Within DFT-r2SCAN, Al at the Σ13 (510)[001] symmetric tilt grain boundary in bcc Mo (one solute atom per 0.76 nm²) (remark: only its sign was checked against measurements) is found to have a Rice-Wang change in cleavage work per impurity atom (negative when embrittling), impurity left in place on cleavage of -0.92 eV and a ΔW$_{sep}$ per unit area, no solute redistribution after cleavage of -0.19 J/m².
Sb solute atom in the Σ9 (221)/[1$\bar{1}$0] symmetric tilt GB of face-centred cubic Cu (one solute per 0.77 nm² of boundary area) was studied in DFT-r2SCAN (remark: only its sign was checked against measurements), where its Rice-Wang change in cleavage work per impurity atom (negative when embrittling), impurity left in place on cleavage equals -1.32 eV and its ΔW$_{sep}$ per unit area, no solute redistribution after cleavage equals -0.28 J/m².
Within RPBE, Ni at the hcp Ru Σ7 (21$\bar{3}$0)[0001] symmetric tilt GB (one solute per 0.61 nm² of boundary area) (remark: only its sign in r2SCAN was checked against measurements; the host has moments that may be an artifact) is found to have a Rice-Wang change in work of separation per solute atom, solute at its most stable site on either fracture surface (negative if embrittling) of -0.42 eV.